## cubic Cu3MgO4 (No. 221)
r²SCAN+D3(BJ) results
remark: doubtful: it includes the strain energy of another functional's geometry
mixing enthalpy with respect to Fm-3m MgO and Fm-3m CuO: -20.76 meV per atom

## Mg3CuO4 (Pm-3m)
MACE-MPA-0 (machine-learned potential) results
mixing enthalpy with respect to Fm-3m MgO and Fm-3m CuO: -23.64 meV per atom

## tetragonal CuMgO2 (No. 123)
RPA@r²SCAN results
mixing enthalpy with respect to Fm-3m MgO and Fm-3m CuO: -1.364 meV per atom